First-principles data

formula & space group & system & method & remark & result \\
\hline
amorphous SiO2 with 4.1 OH per nm² & - & O atom (in a molecule with no bond to the surface; bonded to S; accepting an H bond from O; one of 2 alike) of intact adsorbed MeSO3H, coverage 0.69 per nm² & HSE06 ΔSCF on r2SCAN+rVV10 geometries & not checked against measurements; one small patch, and a learned potential made the glass; the surface is metastable, as it has a lower form & O 1s core-level shift vs. S-bonded O in gaseous MeSO3H -0.59 eV \\
amorphous Ta2O5 with 4.7 OH per nm² & - & bis(ethylcyclopentadienyl)ruthenium adsorbed on a full inhibitor layer of acetic acid (bound by AcOH + OH* → C2H3O2* + H2O; 3.9 per nm²), 1.27 nm² cell & rev-vdW-DF2//r2SCAN+rVV10 & not checked against measurements; one patch of a glass that a learned potential made; the slab has a lower form & adsorption energy for molecular (undissociated) adsorption, negative if favorable -0.71 eV \\
HfSiO4 & I41/amd & N on O's site next to interstitial H, charge +1, spin 1/2, about C1 symmetry, nucleus: O with 1 Si at 1.63 Å and 2 Hf at 2.14 to 2.30 Å, 2.5 Å from the atom with the most spin & DD-PBE0 on HSE06 geometries & this charge is never the stable one & isotropic ¹⁷O hyperfine constant A$_{iso}$ -21.7 MHz; axial component of the ¹⁷O hyperfine tensor, (A∥ − A$_{iso}$)/2 -14.6 MHz; C$_{Q}$(¹⁷O) -2.37 MHz; ∫(ρ↑ − ρ↓) dV over the atom's Voronoi cell 0.082 electrons \\
clean, 2×1-reconstructed (001) face of silicon & - & band of the bend of SiH bonded to C and two Si (mixed with the skeletal bend at C bonded to four Si; antisymmetric Si-C stretch of C bonded to four Si; the lower in wavenumber of 2 such; 2 modes per cell) at the reacting site after the step SiH2Cl2(g) → SiHCl2* + H* (at the two atoms of one dimer (bare Si and bare C)), supercell cross-section 2.4 nm² & rev-vdW-DF2 & the product may have lower forms; less sure, as it couples to atoms that were held & intensity-weighted harmonic frequency ΣI_iω_i/ΣI_i 610 cm-1 \\
the reaction Ni(iPr-amd)* → Ni(CH3CH(CH3)NC(CH3)NC(CH3)CH3)* + H* on Ni-terminated δ-Ni2Si(100) (axes b < a < c) & - & iPr-amd: N,N'-diisopropylacetamidinate & rev-vdW-DF2 & - & C–H distance in the transition state, breaking bond 1.55 Å; magnitude of the imaginary vibrational wavenumber at the saddle point, slab kept rigid 588 cm-1; q$_{ads}$(TS), net Bader charge -0.26 e; ZPE correction to the forward barrier -0.17 eV \\
Mo(110) at a terrace loading of 0.9 I/nm² & - & etch step *MoI + *I → MoI2(g) (the Mo is an adatom, and takes I from the terrace), 1.12 nm^2 surface supercell & rev-vdW-DF2//r2SCAN+rVV10 & not checked against measurements & reaction energy to the adsorbed products, before desorption 0.10 eV \\
(110) NiAl with 1.1 Cl nm⁻² on its terrace & - & etch step *AlCl + *Cl → AlCl2(g) (the Al is an adatom, and takes Cl from the terrace), 0.92 nm^2 surface supercell & rev-vdW-DF2//r2SCAN+rVV10 & not checked against measurements; the open-shell product is less sure & overall reaction energy to the desorbed products 2.50 eV; E$_{des}$(product) 2.93 eV \\
an O vacancy near the interface of amorphous SiO2 on amorphous InGaZnO4 (model 2) & - & 2.3 Å into the amorphous InGaZnO4 from interface 1, at a site bonded to 1 Ga + 1 In + 1 Zn & HISS & one site in one model; a metastable level in HSE06; includes a wider rearrangement of the stack; the same calculation in HSE06 missed its lab check & +1/0 trap level above the valence band edge of amorphous InGaZnO$_{4}$ 2.35 eV \\
interstitial O in amorphous In-Ga oxide (In:Ga = 3:1) & - & at a site where it rests at charge 0 as a peroxide ion, with O bonded to In at 2.23 Å, In at 2.24 Å, and O bonded to In at 2.07 Å, In at 2.17 Å & DFT-HSE06 & a learned potential made the glass; not checked against measurements, and a related check on crystals missed; a single hole may be bound too weakly; one site in one model & effective electron–electron correlation energy U -1.19 eV \\
InGaZnO$_{4}$ in a low-density amorphous state at 5.53 g/cm³ & - & O atom (bonded to 2 In and 1 Zn; to 3 In without the defect; 1.62 Å from the defect) at an O vacancy (charge +2; the missing O was bonded to 1 In, 1 Ga and 1 Zn; nearest metals Zn at 2.4 Å, In at 2.5 Å, Ga at 2.7 Å, Zn at 3.0 Å and In at 3.2 Å) & DFT-r2SCAN & not checked against measurements; a learned potential made the glass; without the cell's charged background, about 0.2 eV higher per unit of positive charge; with the core hole its sign may differ & initial-state O 1s core-level shift (CLS) from the mean O binding energy in the defect-free film 0.10 eV; initial-state chemical shift of the O 1s XPS binding energy from the same atom's defect-free value 0.17 eV \\
free-standing ZrO$_{2}$ slab (parent phase: polar orthorhombic Pca21, orientation: (101), cation layers: 8) & - & c as the polar axis, uptake of 3 NH$_{3}$ per surface in a 37 Å² cell & one-shot HSE06 on r2SCAN+rVV10 orbitals and geometries & not checked against measurements; it may have no barrier to the lower form; sensitive to the arrangement of H; only metastable & ionization energy shift with respect to the bare film (referenced to the bulk band edge, average of both faces) -1.66 eV \\
Si dangling bond (Ge, O, Si back bonds) near the interface in HfO$_{2}$/SiO$_{2}$/Si$_{0.5}$Ge$_{0.5}$(001) strained to match Si & - & 0.4 Å into the Si0.5Ge0.5 from interface 4, the lower (001) face of Si0.5Ge0.5 against SiO2, total charge +1, reaction: Si-H + H in a bond of the channel → bare Si + H2 & HISS + transition-state theory with a kT/h prefactor & one path at one site in one model; the same calculation in HSE06 missed its lab check & log₁₀ of the forward reaction rate (s⁻¹) including zero-point energy at 125 °C -3.4; log₁₀ of the forward reaction rate (s⁻¹) including zero-point energy at 400 °C 3.5; log10(k$_{reverse}$ [s⁻¹]) at 125 °C, incl. ZPE 1.4; log10(k$_{reverse}$ [s⁻¹]) at 400 °C, incl. ZPE 6.3 \\